First-principles data

When the recoil ejection of SiF from the surface of Si(100)-(2×1):H surface (one H per dimer atom) after substitution of F for H at 3.4 sites/nm² (kick along the outward normal to the group SiF as a whole, which has 3 Si-Si bonds to the surface and whose Si lies 1.51 Å below the highest atom, 1.18 nm² cell at 0 K, one trajectory after a recoil of 8.689 eV) is calculated with r2SCAN molecular dynamics, the m(SiF) within the atomic spheres at t = 8.8 fs is 0.00 Bohr magnetons, the m(SiF) within the atomic spheres at t = 19.3 fs is 0.00 Bohr magnetons, the m(SiF) within the atomic spheres at t = 29.8 fs is 0.16 Bohr magnetons, the m(SiF) within the atomic spheres at t = 44.8 fs is 0.00 Bohr magnetons, the m(SiF) within the atomic spheres at t = 61.3 fs is 0.00 Bohr magnetons and the m(SiF) within the atomic spheres at t = 79.3 fs is 0.00 Bohr magnetons.